| compound | symmetry | theory | result |
|---|---|---|---|
| CsSmS2 | P63/mmc | r2SCAN+rVV10 | elastic constant (C11) 81.0 GPa; elastic constant (C12) 28.4 GPa; elastic constant (C13) 26.3 GPa; elastic constant (C33) 86.0 GPa; elastic constant (C44) 25.3 GPa |
| monoclinic FeHfBr6 (iron hafnium bromide) | C2/c, #15 | r2SCAN+U+rVV10 | hole mass (along a) 3.7 m_e; hole mass (along b) 28 m_e; hole mass (along c) 32 m_e |